DFT results

Formula & Space group & System & Theory & Remark & Result & experiment \\
\hline
AlGa$_{2}$In$_{3}$P$_{6}$ & No. 115 & - & TPSS & - & calculated bandgap energy 1.30 eV & - \\
CoCu$_{7}$ & No. 225 & - & BLYP & not the ground state; doubtful: it includes the strain energy of another functional's geometry & formation energy from the elements 0.13 eV per atom & - \\
Br$_{2}$LiO$_{4}$Sb$_{3}$ & No. 38 & - & DFT-r2SCAN & - & static dielectric constant ε$_{0}$ 42.3 & - \\
Nb4S3Se5 & P3m1 & - & r2SCAN+D3(BJ) & - & volume 21.3 Å3/atom & - \\
Mg$_{3}$O$_{8}$Sn$_{3}$Zn$_{2}$ & No. 99 & - & mTASK & - & calculated bandgap energy 1.64 eV & - \\
Cl$_{2}$HfTe & No. 160 & - & DFT-PBEsol & - & Debye temperature derived from elastic moduli 227.8 K & - \\
RhRu$_{6}$Ti & No. 225 & - & HISS & - & calculated bandgap energy 0.00 eV & - \\
F$_{6}$HfMg & No. 148 & on the lattice of MgTiF6 & PET-MAD-S 1.6 (machine-learned potential) & - & lowest optical phonon frequency at Γ (imaginary shown as negative) 108.9 1/cm & - \\
Mg2SnSiN4 & I-42m & at 15 GPa & DFT-PBEsol & - & lowest optical phonon frequency at Γ (imaginary shown as negative) 195.2 1/cm; average lattice thermal conductivity at room temperature 54.00 W/m·K; κ$_{lat}$ ⊥ c at room temperature 58.90 W/m·K; lattice thermal conductivity parallel to c (300 K) 44.20 W/m·K; average κ$_{L}$ at room temperature (isotopically pure) 60.59 W/m·K & - \\
BaSrLaRuO6 & R3 & - & PBE0 & not the ground state & total magnetic moment per atom 0.30 μ_B/atom & - \\
ordered Mg$_{0.25}$Cd$_{0.25}$Hg$_{0.5}$Se & No. 121 & - & DFT-PBEsol & - & elastic modulus C$_{33}$ 59.71 GPa; elastic modulus C$_{44}$ 21.26 GPa; polycrystalline Poisson's ratio ν (Hill average) 0.368; v$_{L}$ (polycrystal) 3.311 km/s; S-wave velocity of the polycrystalline material 1.512 km/s; Debye temperature derived from elastic moduli 167.2 K & - \\
Ga$_{2}$Ni$_{4}$ScZr & No. 187 & - & DFT-PBEsol & - & lowest optical phonon frequency at Γ (imaginary shown as negative) 102.1 1/cm; basal-plane ρ$_{e}$-ph at room temperature 22.86 μΩ-cm; phonon contribution to the c-axis resistivity at room temperature 41.85 μΩ-cm; electron-phonon mass enhancement parameter λ 0.447; electron mean free path λ (300 K) 4.299 nm & - \\
AlB2-type B$_{2}$Zr & No. 191 & - & HSE12+SOC & - & calculated bandgap energy 0.00 eV & - \\
zinc-blende CdS & F-43m & +1.5% shear strain between [110] and [001] & r2SCANh & - & calculated smallest valence-to-conduction band gap at the same k-point 2.084 eV & unstrained CdS (sphalerite, F-43m): band gap 2.42 eV (298 K) \\
GaN & - & +6.75% shear strain between [1-100] and [11-20] & HISS & - & calculated bandgap energy 4.00 eV & unstrained GaN (2H, P63mc): band gap 3.4 eV \\
CuRu$_{3}$Ti$_{4}$ & No. 47 & - & DFT-PBEsol & - & lowest optical phonon frequency at Γ (imaginary shown as negative) 70.89 1/cm & - \\
In$_{2}$O$_{11}$Si$_{4}$ & No. 2 & - & G0W0+BSE & - & lowest direct exciton binding energy 1.410 eV; excitation energy of the lowest-lying bright excitonic state 3.564 eV; BSE refractive index at 589 nm 1.622 & - \\
1T-TaTe$_{2}$ & No. 164 & - & vdW-DF-cx & - & lowest optical phonon frequency at Γ (imaginary shown as negative) 113.3 1/cm & - \\
F$_{6}$MnPb & No. 166 & - & N12 & - & largest single-site spin moment (m$_{max}$) 2.619 Bohr magnetons & - \\
ordered LaTe$_{0.25}$Se$_{0.75}$At & No. 8 & - & r2SCAN+D3(BJ) & - & crystal density 6.072 g/cm3; avg. NN distance r$_{NN}$ 3.134 angstrom; lattice parameter a 22.79 angstrom; unit-cell parameter b 4.938 angstrom; lattice constant c 8.623 angstrom; β angle of the conventional unit cell 97.17 ° & - \\
Hf2ZrGa3Al6 & Fmmm & - & MS-B86bl & - & calculated bandgap energy 0.00 eV & - \\
β-Br$_{2}$Sr & - & - & WC & - & calculated bandgap energy 4.05 eV & - \\
CuHfInPd & No. 216 & - & mBEEF & - & volume 16.6 Å3/atom & - \\
MoNb$_{4}$ & No. 87 & +0.5% biaxial strain in the (001) plane & DFT-r2SCAN & - & density of electronic states g(E) within roughly 0.2 eV on either side of the Fermi level 1.103 states/eV per atom; strain energy 0.500 meV/atom; mean in-plane stress σ$_{∥}$ (positive = tensile) 1.236 GPa & - \\
ordered Ga$_{0.5}$Al$_{0.5}$P$_{0.5}$As$_{0.5}$ & No. 160 & - & DFT-r2SCAN & - & calculated bandgap energy 1.68 eV & - \\
AsGa$_{2}$N & No. 160 & at 6 GPa & DFT-HSE06 & - & calculated bandgap energy 0.00 eV & - \\
kesterite Ag$_{2}$Se$_{4}$SiZn & - & - & PET-OMAD-S (machine-learned potential) & without LO-TO splitting & highest Γ-point phonon frequency 386 1/cm & - \\
Br$_{5}$ClNa$_{2}$Th & No. 8 & - & r2SCAN+D3(BJ)-ATM & doubtful & m$_{h}$* (harmonic average over directions) 1.663 mₑ & - \\
AsBaHMg & No. 156 & - & DFT-r2SCAN & - & formation energy from the elements -1.00 eV per atom & - \\
AlN & R3m & -1.6% uniaxial strain along [0001] & DFT-r2SCAN & - & strain energy 3.626 meV/atom; uniaxial normal stress (compression negative) -6.686 GPa & - \\
MnNaSb & No. 129 & - & PBEsol+SOC & - & largest single-site spin moment (m$_{max}$) 4.018 Bohr magnetons; largest orbital moment magnitude on any atom 0.039 Bohr magnetons & ordered moment 4.08 μB (PbFCl type, for Mn, extrapolated to 0 K) \\
Pt$_{3}$RhZn$_{4}$ & No. 123 & +4.5% shear strain between [100] and [001] & DFT-HSE06 & - & calculated bandgap energy 0.00 eV & - \\